DFT results

Crystal  Symmetry  System  Method  E_vac − E_F [eV]
W3B2  P4/mbm  (110) surface, ending in half a plane of B over W  r2SCAN  5.06
MgCu4Sn  F-43m  (100) surface, ending in Mg over 2 Cu  r2SCAN  3.47
(100)-oriented Fe2AlO4 spinel surface  -  half a plane of Fe2O4 termination above Al  r2SCAN  6.51
CuIn2AsS2  I-4m2  (101) surface, ending in As over In  r2SCAN  5.19
RbCaFe4As4  P4/mmm  (100) surface, ending in RbFe2As2 over CaFe2As2  r2SCAN  3.47
Mg3Pd4In  I4/mmm  (101) surface, ending in Mg over Pd, Mg, Pd and In  r2SCAN  3.65
MgSi23  Pm-3n  (110) surface, ending in Si over Si and 2 Si  r2SCAN  4.24
(110)-oriented CuAuSn surface  I4/mmm  AuSn termination above Cu  r2SCAN  4.44
NbNiAs  Pnma  (210) surface, ending in As over Nb  r2SCAN  4.41
(10-11)-oriented Ba6Ga5N surface  R-3c  Ga termination above Ga, Ba, BaGa (out of Ba2Ga) and Ba  r2SCAN  2.52
(001)-oriented Pr9Ga4 surface  I4/m  Pr9Ga4 termination above Pr9Ga4  r2SCAN  3.12
Sc4TeS2  Cmcm  (001) surface, ending in Sc over S, Sc and S  r2SCAN  3.11